First-principles data

compound & space group & case & theory & remark & result & lab value \\
\hline
silicon diselenide & P63/mmc, hexagonal & - & DFT (LDA) & doubtful: it includes the strain energy of another functional's geometry & structural energy difference relative to the I-42d form 381.9 meV/atom & - \\
IrNiAg3Ru2 & Cm, monoclinic & - & DFT (r2SCAN) & - & avg. 1NN shell distance (Ru site) 2.746 Å & - \\
In7GaSe4S4 & P3m1, trigonal & +1.5% uniaxial strain along [0001] & rev-vdW-DF2 & - & mean atomic volume 28 Å³/atom & - \\
KCdCl2Br & P4/mmm, tetragonal & - & DFT (r2SCAN) & - & ΔHf -1.6 eV atom⁻¹ & - \\
Hf3RuC2N2 & R-3m, rhombohedral & - & PET-OMat-S (machine-learned potential) & - & shear modulus (VRH average) 152.7 GPa; E_Hill 379.9 GPa; C11 446.9 GPa; C12 153.9 GPa; C13 147.7 GPa; C33 434.2 GPa & - \\
Rh3PtCu3 & R3m, rhombohedral & - & SevenNet-l3i5 (machine-learned potential) & - & C44 56.52 GPa; Hill-averaged Poisson ratio 0.354; polycrystalline longitudinal elastic wave velocity vl 5.028 km/s; aggregate shear-wave velocity VS 2.388 km/s; Debye temperature from elastic constants 334.3 K & - \\
MgCd3SeTe3 & P3m1, trigonal & -2.4% biaxial strain in the (0001) plane & hybrid DFT (HSE06) & - & computed Eg^dir 1.386 eV; median optical excitation energy 5.649 eV; E(ε) − E(0) 9.523 meV/atom; mean biaxial stress (tension positive) -1.836 GPa & - \\
NaBaSrO6At & F-43m, cubic & - & DFT-PBEsol & - & lattice constant a 8.373 Å; D_calc 6.267 g/cc; average distance from each atom to its closest neighbor 2.198 Å & - \\
C16H20S2 & P-1, triclinic & - & vdW-DF3-opt2 & - & computed Eg^dir 2.411 eV & - \\
Zn8S5Se2Te & P3m1, trigonal & - & sX-LDA & - & computed band-gap energy 0.8 eV & - \\
KAu2P & I-42d, tetragonal & -0.75% biaxial strain in the (001) plane & TPSS & - & hole effective mass mh* harmonically averaged over directions 0.208 m_e & - \\
arsenic monosulfide & C2/c, monoclinic & - & GW (G0W0 from r2SCAN) & - & computed band-gap energy 2.4 eV & AsS (α-realgar, P21/c): band gap = 2.4 eV \\
AlLu2TaO7 & Cmcm, orthorhombic & - & MACE-MPA-0 (machine-learned potential) & - & ΔHf -3.2 eV atom⁻¹ & - \\
Ti3TaSe8 & P-3m1 & - & DFT (LDA) & - & density of states N(E) averaged over approximately EF ± 0.4 eV 0.432 states/eV per atom & - \\
Ca2ScO3F & P4/nmm & - & DFT-PBEsol & without LO-TO splitting & highest-frequency Γ mode without LO–TO splitting 698 cm⁻¹ & - \\
HfZr3Ti3Ga & P3m1 & - & PET-MAD-S 1.6 (machine-learned potential) & - & mean atomic volume 20 Å³/atom & - \\
La5Ag4Sn & P4/mmm, tetragonal & - & DFT (r2SCAN) & - & D_calc 7.295 g/cc; average distance from each atom to its closest neighbor 3.310 Å; lattice constant a 3.818 Å; c-axis length 19.43 Å; mean distance d_avg of the 8 nearest atoms from the Sn site 3.389 Å & - \\
SnSeTe & C2/m, monoclinic & -0.5% biaxial strain in the (100) plane & hybrid DFT (HSE06) & - & computed band-gap energy 0.0 eV & - \\
Y3CuO6 & P-1, triclinic & - & MACE-MPA-0 (machine-learned potential) & - & ΔHf -2.9 eV atom⁻¹ & - \\
VMnCoNi & Pmmm & - & DFT (r2SCAN) & doubtful: it relaxed to a cell whose proportions differ from the given one's by over 8% & net magnetization 0.7 μB/atom & - \\
NaLi2AcSb2 & P-3m1, trigonal & - & B1WC & - & mean atomic volume 25 Å³/atom & - \\
C2N2O & Pbca, orthorhombic & - & rVV10 & - & computed band-gap energy 4.8 eV & - \\
Ca2HgO2I2 & C2/m, monoclinic & - & DFT-PBEsol & - & median optical excitation energy 5.959 eV & - \\
PbSn4S5 & C2/m, monoclinic & - & GAM & doubtful: it includes the strain energy of another functional's geometry & ΔHf -0.3 eV atom⁻¹ & - \\